Task: estimate the DFT-PBEsol result for Pt2Ag3 (R-3m).
Answer: lowest optical phonon frequency at Γ (imaginary shown as negative) 36.87 1/cm

Task: estimate the DFT (LDA) result for AlHgSI (P3m1, #156).
Answer: lowest optical phonon frequency at Γ (imaginary shown as negative) 23.77 1/cm